[rMS-RPBEl] Mg5ZnGa4 [#123]: density of states within about 0.2 eV of the Fermi level = 0.336 states/eV per atom
[mBEEF] L12 PdCu3, (311) face, 6.6-Å-thick slab (remark: doubtful: it includes the strain energy of another functional's geometry): surface energy = 1.55 J/m²
[MVS] Pd2InAl [#123], (110) face, 8.6-Å-thick slab: work function = 4.61 eV
[vdW-DF-C09] Mg4La2IrRh [#38], Ca dopant on a Mg site (CaMg) (next to 2 Ir, 5 La, 4 Mg and 1 Rh), 1 in every 12 substituted: density of states within about 0.4 eV of the Fermi level = 0.651 states/eV per atom
[DFT-HSE06] Zr5Ir3 [#193], Au dopant on an Ir site (AuIr), x_Au = 16.7%: density of states within about 0.4 eV of the Fermi level = 0.696 states/eV per atom
[DFT-HSE06] Mg3Hg2Se5 [#119], (100) face, 4.3-Å-thick slab: electron affinity = 3.69 eV
[LDA (VWN)] V4MnMo3 [Im-3m]: density of states within about 0.4 eV of the Fermi level = 0.717 states/eV per atom
[vdW-DF2] Ba2Au [#139], neutral Ba monovacancy (VBa), in the barium-rich limit, using a cell of 27 atoms (remark: doubtful: it includes the strain energy of another functional's geometry): formation energy = 0.81 eV